Calculated properties

formula & space group & method & formation energy per atom [eV per atom] \\
\hline
Ti2WAl9 & P4/mmm & PET-OMat-S (machine-learned potential) & -0.23 \\